Computed values

the Cl_O defect in a-In-Ga-Zn-O with a cation ratio of In:Ga:Zn = 2:3:1 (for E_F at the conduction band minimum and ½Cl2 and ½O2 reservoirs, at the oxygen site formerly bound to gallium at 1.84 and 1.85 Å and indium at 2.16 Å) was studied in HISS (remark: a learned potential made the glass; not checked against measurements; one site in one model; the ion has left its site, so it's more like an interstitial near a neutral vacancy), where its energy of formation for charge state -1 equals 2.92 eV. An ordered monolayer of the phosphonic acid C4H11O3P (R-PO(OH)2 → RPO3H* + H*, R = butyl, H* on a surface anion) on bare Cu2O(111) was studied in optB88-vdW on rev-vdW-DF2 geometries (remark: this kind of calculation missed its lab check; a non-stoichiometric surface may be more stable; at one density or more, not every molecule is bonded to the surface; at one density or more, protons moved, so the layer isn't quite the equation's product; at one density or more, includes a rearrangement of the surface), where its molecular surface concentration (3.23 or 4.84, whichever has the lower energy per molecule) equals 3.23 molecules/nm². The coherent twin boundary on (111) in Ag in Fm-3m (under 2% tensile biaxial strain in the plane) was studied in LDA on r²SCAN geometries (remark: not checked against measurements), where its fault energy per unit area equals 19.0 mJ/m². N/IrAl(110) adlayer system with atomic N on the mixed Al/Ir termination (periodic surface cell of 1.02 square nanometres) was studied in optB88-vdW//rev-vdW-DF2 (remark: not checked against measurements; the surface itself rearranges), where its average formation energy per adsorbate at a coverage of 5.9 nm⁻², relative to gas-phase N2 equals 0.08 eV and its average formation energy per adsorbate at a coverage of 11.7 nm⁻², relative to gas-phase N2 equals 0.23 eV. the gas-phase dissociative electron attachment e⁻ + InEt2 → InEt + C2H5⁻ was studied in CCSD(T)//ωB97X-D3(BJ) (remark: not checked against measurements), where its thermochemical onset at 0 K equals 1.11 eV. Within DD-r²SCAN, an Y substitutional on La (Y_La) in hexagonal lanthanum oxide in P-3m1, trigonal (N↑ − N↓ equivalent to 0 μB at q = 0 and 1 μB at q = -1) (remark: the host also self-traps holes; such values missed their lab check) is found to have an emission FWHM at 0 K for hole capture in charge state -1 of 0.48 eV. Within r²SCAN+rVV10, the reaction Si-O + H2O → Si-OH + H-O of one molecule with one Si-O bond in amorphous silicon oxycarbide with 9% C and no H (modelled as Si42C10O64) (at one 1.67 Å bond picked for a low transition state, with the attacked Si bonded to 4 O, and the leaving O to 2 Si at an angle of 133° to the bond) (remark: the glass is a bond-switching model; other bonds change too) is found to have a ZPE correction to the energy of the unreacted molecule next to the bond (relative to the free gas and bare glass) of 0.12 eV. Within LAK with a full core hole on r²SCAN geometries, an O atom (neighbours Ga at 1.91 Å (which has 5 O), Ga at 1.94 Å (4 O), Zn at 2.04 Å (4 O), In at 2.14 Å (6 O)) in amorphous In-Ga-Zn oxide (In:Ga:Zn = 1:2:1) (defect-free, quenched sample 4, 1 eV broadening, energy scale calibrated to ZnO's measured peak) (remark: not checked against measurements; a learned potential made the glass) is found to have an O K-edge XAS peak cross-section (1st of 3 peaks) of 1.25 Mb, an O K-edge XANES peak height (absolute cross section, 2nd of 3 peaks) of 0.43 Mb and a maximum cross-section of the 3rd of 3 peaks in the O K-edge absorption spectrum of 0.42 Mb. Within RPBE//rev-vdW-DF2, CH3CH2C(O)CCCHCHC adsorbed on Mo(321) (remark: the same calculation in rev-vdW-DF2 missed its lab check) is found to have a formation energy relative to CH4(g), H2O(g) and H2(g) of 8.15 eV. Within r²SCAN+rVV10, wurtzite Al0.75Sc0.25N with B on 8.33% of the cation sites ((0001) film at +1% biaxial strain, one quasi-random Al32Sc12B4N48 cell, lowest unconstrained path found for polarization reversal in 48 formula units) (remark: not checked against measurements) is found to have a polarisation switching barrier of 51.2 meV per formula unit. Within r2SCAN meta-GGA, oxygen interstitial (O_i) in a-In-Ga-Zn-O with In:Ga:Zn = 2:1:1 (peroxo site, q = 0 geometry: d(O–Ga) = 2.09 Å, d(O–In) = 2.29 Å, d(O′–In) = 2.18 and 2.19 Å) (remark: a learned potential made the glass; not checked against measurements, and a related check on crystals missed; one site in one model) is found to have a (0/2−) level relative to the valence band maximum of 0.66 eV. The C–F complex (C_O–F_i) in α-quartz silica in P3221, trigonal (charge -1, C1 symmetry, atom: the defect's F, with 1 C, 5 O and 4 Si as neighbours) was studied in r2SCAN meta-GGA, where its on-site force constant along the stiffest axis (all other atoms fixed) equals 29.1 eV/Å², its self-force constant along the middle principal axis with the rest of the lattice frozen equals 4.01 eV/Å² and its on-site force constant along the softest direction (all other atoms fixed) equals 2.40 eV/Å². antipolar orthorhombic (Pbca) Hf0.5Zr0.5O2 doped with 6.25 cat.% Sm, charge-compensated by oxygen vacancies on 1.56% of the O sites (relaxed lattice parameters and positions (zero stress), one Hf15Zr15Sm2O63 SQS, no configurational averaging) was studied in DFT (PBEsol) (remark: not checked against measurements), where its energy relative to the polar orthorhombic Pca2_1 phase equals -9.1 meV per formula unit. the gas-phase reaction GaMe2(OiPr) + NH3 → GaMe(NH2)(OiPr) + CH4 was studied in transition-state theory on ωB97M-V//PBE0-D3(BJ) (remark: not checked against measurements; the barrier from the reactants' complex may be much higher), where its log10(k_obs/s⁻¹) under pseudo-first-order conditions, 100 Pa co-reactant, 200 °C equals -8.2, its log10(k_obs/s⁻¹) under pseudo-first-order conditions, 100 Pa co-reactant, 300 °C equals -6.4 and its log10(k_obs/s⁻¹) under pseudo-first-order conditions, 100 Pa co-reactant, 400 °C equals -5.1. An O atom (bonded to 4 In at 2.11 to 2.32 Å) in amorphous In-Ga-Zn oxide (In:Ga:Zn = 5:1:6) (defect-free, quenched sample 1) was studied in HSE06 on r²SCAN geometries (remark: such values missed their lab check; a learned potential made the glass), where its nuclear quadrupole coupling constant C_Q of ¹⁷O equals -2.64 MHz. Within DFT (PBEsol), Zr in an interstitial position (Zr_i) in polar orthorhombic hafnium oxide in Pca21, orthorhombic (in the energetically most favorable arrangement on its migration route) (remark: depends on the cell's size; a rival form or path lies close; not checked against measurements) is found to have a lowest diagonal component of the elastic dipole tensor in its principal axes, for charge state +4 and a Fermi level at the valence band edge (positive if it swells the crystal) of 26.5 eV, an intermediate principal value of the elastic dipole tensor (positive = expansive) for charge state +4, Fermi level at the VBM of 31.4 eV and a largest elastic dipole eigenvalue at charge +4, Fermi energy at the valence-band maximum (positive if the lattice expands) of 41.8 eV. a (110) face of RhAl in the CsCl structure carrying 0.25 monolayer of its constituent atoms distributed randomly over lattice sites (averaged over 2 configurations, surface cell area 100 Å²) was studied in PBEsol + Boltzmann transport (remark: the same calculation in r2SCAN missed its lab check on pure metals; a wider cell would probably scatter more), where its non-specularity 1 − p of electron scattering (0 if specular) equals 0.443, its excess resistivity × film thickness per surface, thick-film limit, mean over current directions equals 12.26 μΩ cm nm, its Δρ·d per surface, thick-film limit, I ∥ [001] equals 15.22 μΩ cm nm and its Δρ·d per surface, thick-film limit, I ∥ [1-10] equals 9.28 μΩ cm nm. Within r²SCAN+rVV10, the etch step (*Ge)2(*GeH)Si(OH) + HF(g) + H2O(g) → (*Ge)2(*GeH)SiF + H2O(g) + H2O(g) (HF replacing OH, with H2O as the proton's relay) on dimer-reconstructed (100) face of Si0.5Ge0.5 with OH bound to each dimer's silicon atom and H to its germanium partner, alternating sides along the row (Si center, neighbors before reaction O (1.66 Å), Ge (2.39 Å), Ge (2.39 Å) and Ge (2.46 Å), scission of the 1.66 Å bond, 1.22 nm² cell) (remark: its k-points omit Γ, so the gap may be too wide; one random arrangement of the alloy) is found to have a pre-reaction highest occupied energy level of the slab with respect to vacuum of -4.73 eV, an E_LUMO (slab, before reaction, vs. vacuum) of -3.24 eV, a highest occupied eigenvalue of the reacted slab, referenced to the vacuum level, with no gas-phase products present of -4.95 eV and a lowest unoccupied eigenvalue of the reacted slab, referenced to the vacuum level, with no gas-phase products present of -3.45 eV. Within RPBE//rev-vdW-DF2, the reaction Rh(CH2CHCHCH2)(Cp)* + O* → Rh(cyclo[CCHCHCHCH])(CH2CHCHCH2)* + OH* on Rh(211) (remark: DFT didn't follow the whole path) is found to have an activation energy E_a (reference: reactants adsorbed separately) of 1.72 eV. An As substitutional on Si (As_Si) in 3C-silicon carbide in F-43m, cubic (+1 charge state, 1 × 10²⁰ defects per cm³, excluding phonon scattering by free carriers) was studied in HSE06 (partly with r²SCAN force constants) + T-matrix and Boltzmann transport (remark: the same calculation in r2SCAN missed its lab check on dopants that give free carriers; the defect's scattering is probably a little low; may not be converged in the phonon mesh), where its decrease in the lattice contribution to the thermal conductivity at room temperature equals 49 % and its increase in thermal resistivity at room temperature equals 1.8 m K/kW. The etch step *RuOCl2 + *Cl → RuOCl3(g) (the Ru is an adatom, and takes Cl from the terrace) on Ru(0001) with 4.0 Cl per nm² on its terrace (1.01 nm² cell) was studied in transition-state theory on r²SCAN+rVV10 (remark: not checked against measurements; the products lie above the transition state; the saddle may be that of another motion), where its log10 of the barrier-crossing rate constant in s⁻¹ at 25 °C equals 3.0, its log10 of the barrier-crossing rate constant in s⁻¹ at 250 °C equals 7.1 and its log10 of the barrier-crossing rate constant in s⁻¹ at 600 °C equals 9.3. Within r²SCAN+rVV10, rutile-type TiO2 with 1 substitutional Al on the Ti sublattice and 1 interstitial H per 8-formula-unit cell (most stable of the configurations tested, unstressed, P1 space group) (remark: not checked against measurements) is found to have an O weight at the valence band maximum (VBM) of 0.97, a proportion of the conduction band edge derived from titanium states of 0.94 and a proportion of the conduction band edge derived from oxygen states of 0.06. an isolated pair of neutral Pd and Au atoms (lowest electronic state found, classical scattering by the repulsive part of the potential, by centre-of-mass energy) was studied in scalar-relativistic Hartree-Fock (remark: not checked against measurements), where its transport cross-section σ_tr at E = 100 eV equals 5.53 Å², its transport cross-section σ_tr at E = 300 eV equals 3.57 Å², its transport cross-section σ_tr at E = 1000 eV equals 2.08 Å² and its transport cross-section σ_tr at E = 3000 eV equals 1.18 Å². Within r2SCAN meta-GGA, the B–H complex (B_Ga–H_i) in gallium nitride (net charge +1 e) is found to have a Ga Bader charge (mean of 2 atoms, 3.5 Å from defect centre) of 1.61 e. An O atom (of a hydroxyl; neighbours Zn at 2.01 Å (which has 4 O), Zn at 2.09 Å (5 O), In at 2.21 Å (6 O); H at 0.974 Å; 0.97 Å from the defect) at interstitial H (charge +1; as a hydroxyl; nearest metals Zn at 2.3 Å, Zn at 2.5 Å, Zn at 2.5 Å, In at 2.6 Å and Ga at 2.7 Å) in a-InGaZnO (In:Ga:Zn = 1:1:4) (broadened by 1 eV, energy scale aligned to the experimental peak of ZnO) was studied in LAK with a full core hole on r²SCAN geometries (remark: such values missed their lab check; a learned potential made the glass), where its onset energy of the oxygen K-edge NEXAFS spectrum at the 0.25 Mb level equals 533.81 eV, its O K-edge XAS centroid (528–548 eV) equals 539.45 eV, its O K-edge XAS peak position (1st of 2 peaks) equals 536.0 eV and its O K-edge XAS peak position (peak 2 of 2) equals 545.0 eV. Within HSE06 on r²SCAN geometries, a Zn atom (neighbours O at 1.92, 1.93, 1.94 and 2.28 Å; nearest metal Ga at 2.72 Å; 2.33 Å from the defect) at an O vacancy (charge +1; the missing O was bonded to 1 Ga and 2 Zn; nearest metals Ga at 1.7 Å, Zn at 2.0 Å, Zn at 2.3 Å, Ga at 3.2 Å and Ga at 3.5 Å) in amorphous Ga-Zn-O with Ga:Zn = 1:2 (remark: a learned potential made the glass; this form is never the stable one in HSE06) is found to have a site-projected s spin magnetisation (PAW sphere) of -0.001 electrons, an α minus β p-electron population in the atom's PAW sphere of 0.002 electrons and an atomic d spin population ρ_d within the PAW radius of 0.006 electrons. the gas-phase dissociative ionization e⁻ + Ta(NMe2)2 → Ta(NMe2) + NMe2⁺ + 2 e⁻ was studied in PBE0-D3(BJ)//ωB97X-D3(BJ) (remark: not checked against measurements; a ground state's spin is unsure; the ion is taken intact, though it has a lower isomer), where its thermochemical onset at 0 K equals 12.52 eV. gas-phase OH⁺ formation via e⁻ + MgCl(OH) → MgCl + OH⁺ + 2e⁻ was studied in ωB97M-V//ωB97X-D3(BJ) (remark: not checked against measurements), where its thermochemical onset at 0 K equals 17.63 eV. Within rev-vdW-DF2, SiClOH* → SiOH* + Cl* on the Si-terminated (10-11) surface of hexagonal MoSi2 (remark: this method missed its lab check) is found to have a forward activation barrier from the adsorbed reactant of 0.42 eV. An In substitutional on Sn (In_Sn) in alpha-tin monoxide (charge -1, atom: O with 3 Sn at 2.17 to 2.19 Å and 1 In at 2.39 Å, 2.4 Å from the defect) was studied in HSE06 ΔSCF on r²SCAN geometries (remark: such values missed their lab check), where its O 1s core-electron binding energy shift (ΔCEBE) relative to the pristine lattice equals -0.39 eV. the aqueous cleavage of the Si-Si bond of Si(SiH3)2(OH)-SiH3 (a cluster model of silicon) by OH⁻ (1 further explicit water, etchant at 1 mol/L, associative path) was studied in ωB97M-V/SMD//B3LYP-D4 (remark: this method missed its lab check; with so few waters the separated reactants lie too high, so the etchant seems too reactive), where its electronic energy change from the isolated reactants to the product complex equals -154.5 kJ mol⁻¹. nickeline (NiAs) in P63/mmc (r2SCAN structure) was studied in DFT (PBEsol) (remark: the lattice has imaginary phonons at 295 K in one or more functionals), where its Sharvin conductance per unit area through the (0001) plane equals 1.01 ×10¹⁵ S/m², its Sharvin conductance per unit area through the (10-10) plane equals 0.907 ×10¹⁵ S/m², its Sharvin conductance per unit area through the (11-20) plane equals 0.932 ×10¹⁵ S/m² and its Sharvin conductance per unit area through the (10-11) plane equals 0.922 ×10¹⁵ S/m².